First-principles data

When the point defect B_Te in alpha-antimony(III) telluride (substitutional on Wyckoff letter c (multiplicity 6), antimony coordination number 3, mean neighbour distance 3.00 Å) is calculated with DD-RSH-CAM (remark: this method missed its lab check), the upper limit of the stable charge-state range is 0.00 e and the lowest thermodynamically stable charge state is -1 e.

We ran r2SCAN on HSE06 geometries on Sn on Si's site next to interstitial Cu in α-quartz SiO2 in P3221 (charge +2, spin 1/2, about C1 symmetry, nucleus: Cu with 4 O at 1.87 to 2.22 Å, part of the defect and with the most spin) and found that its net spin within the atom's Voronoi cell is 0.700 electrons.

We ran r2SCAN on r2SCAN+rVV10 geometries on a surface Ru atom (bonded to H and 9 Ru; level with the adsorbate-free surface's top heavy atom) beside intact adsorbed (3-aminopropyl)triethoxysilane on uncovered (0001) face of ruthenium (adsorbate coverage of 0.63 per nm²) and found that its Bader atomic charge q(Ru) in the electronic ground state is -0.02 e and its Bader charge of Ru with the core hole (hole charge included) is -0.28 e.

When NH2/H-terminated GaN(10-10) (NH2 on every top Ga, H on every top N) with 4.1 HF nm⁻² adsorbed (0.99 nm^2 surface supercell) is calculated with RPBE//r2SCAN+rVV10, the change in the vacuum level from the unmodified surface, with potentials aligned deep in the slab is -0.21 eV.

When the prereaction complex for gas-phase formation of RhCl5 from RhCl3 and Cl2 by oxidative addition (OA) (spin singlet) is calculated with PBE0-D3(BJ)//ωB97X-D3(BJ) (remark: not checked against measurements; a ground state's spin is unsure), the H_rel (298 K, separated reactants as zero) is -42.4 kJ/mol.

We ran ωB97M-V/SMD//B3LYP-D4 on the aqueous reaction CH3C(O)OOH + Si(OH)3(Si(OH)3) → CH3COOH + Si(OH)3(OSi(OH)3) (1 mol dm⁻³ in pure water, undissociated forms, no explicit solvent) (remark: checked against only a few measurements) and found that its ΔG_rxn at 25 °C is -592.6 kJ/mol and its electronic energy of reaction is -604.5 kJ/mol.

When a single W adatom on bare TiN(111), ending in Ti is calculated with rev-vdW-DF2 (remark: the program warned about an electronic state), the distance to the closest Ti atom at the transition state for the easiest surface hop is 2.43 Å, the transition-state height above the clean surface's topmost atom, for the lowest-barrier hop is 1.85 Å, the Bader charge at the transition state for the most favourable hop is -0.93 e and the magnitude of the adatom's Hirshfeld magnetic moment (spin only) at the easiest hop's transition state is 0.30 μ_B.

We ran DFT-HSE06 on a Si atom (bonded to 2 O at 1.64 to 1.66 Å, 1 C at 1.97 Å and 1 Si at 2.48 Å; 1.4 Å from the defect's centre; 1.6 Å into the amorphous SiO2 from the interface) at an O vacancy (charge 0; 2.6 Å into the amorphous SiO2 from the interface) in a stack of SiO2 layer on the 4H-SiC(1-100) surface (remark: one small model of the interface) and found that its ground-state intrinsic atomic orbital charge q_IAO of Si is 1.17 e.